Simulation summary

DFT-LDA predicts that Ba3SSe2 in No. 164 has a hole eff. mass (directional harmonic avg.) of 0.447 m₀, a GH of 25.70 GPa, an E_Hill of 65.03 GPa, a single-crystal elastic constant C11 of 78.59 GPa and a single-crystal elastic constant C12 of 25.05 GPa.